Computed values

| crystal | symmetry | theory | result |
|---|---|---|---|
| RaCdOSe | #186 | r²SCAN+rVV10 shifted to the HSE06 gap | zero-frequency electronic refractive index 2.23; electronic dielectric constant 4.96; refractive index at 589 nm 2.39; long-wavelength birefringence 0.161; 589 nm birefringence 0.241; photon energy at which the direct absorption coefficient reaches 1 μm⁻¹ 2.46 eV |
| α-Bi₄(P₂Se₆)₃ | - | HSE06 | calculated energy gap 1.94 eV |